tetragonal Al1 Ga2 In2 P5 in I$\bar{4}$m2, tetragonal, point defect Ge$_\text{P}$ (next to 4 In), substitution level 1/25 by DFT-LDA (remark: doubtful) → net spin moment of the cell 0.000 μB, largest spin moment on one atom 0.000 μB
monoclinic In1 N6 Sc5 in C2/m, monoclinic, (010) facet, 14.5 Å thick film by optB88-vdW (remark: doubtful: it includes the strain energy of another functional's geometry) → surface energy 2.99 J/m²
orthorhombic Al1 C1 S1 Sc1 in Pmm2, orthorhombic, point defect Al$_\text{Sc}^{0}$, 32-atom supercell, referenced to the pure elements by DFT (PBEsol) (remark: doubtful: it includes the strain energy of another functional's geometry) → defect formation energy 0.87 eV
rhombohedral Al1 In5 N6 in R3, rhombohedral, point defect Vac$_\text{N}^{0}$ (site 4 of 4), 24-atom supercell, referenced to the pure elements by SevenNet-0 (machine-learned potential) → defect formation energy 1.12 eV
MgCdSSe in P3m1, (11-20) surface, 6.3 Å film by DFT (PBE) → ionization potential 5.98 eV
LaScAl2O6 in Imm2, (100) surface, 10.7 Å film by DFT-LDA (remark: doubtful: it includes the strain energy of another functional's geometry) → surface energy 1.52 J/m²
orthorhombic N3 Sc1 Zr2 in Immm, orthorhombic by DFT (PBEsol) → mean distance from Sc to its 6 nearest neighbours 2.254 Å
B1 indium nitride, point defect H$_\text{i}^{0}$, In-rich environment, 32 atoms per supercell by DFT (PBE) (remark: doubtful: it includes the strain energy of another functional's geometry) → defect formation energy 1.32 eV